When BeAlPTe (space group #160) (carriers: electrons) is calculated with PBEsol, with HSE06's band energies, the valley factor for n-type carriers is 3.6.